rock-salt germanium carbide; r2SCAN+rVV10; mean Fermi velocity 7.175 10⁵ m/s
L11 NiCu (R-3m); r2SCAN+rVV10; mean Fermi velocity 3.979 10⁵ m/s
hcp palladium; r²SCAN (remark: doubtful); mean Fermi velocity 2.363 10⁵ m/s
Co2AgNi (P4/mmm, #123); LDA (remark: doubtful); mean Fermi velocity 2.344 10⁵ m/s
L12 Au3Li; r²SCAN; mean Fermi velocity 8.751 10⁵ m/s
Ni2NH (P-4m2); PBEsol; mean Fermi velocity 1.793 10⁵ m/s
InBi (indium bismuthide) (P4/nmm, #129); r²SCAN (remark: doubtful); mean Fermi velocity 6.996 10⁵ m/s
CdSe (Fm-3m); LDA; mean Fermi velocity 4.506 10⁵ m/s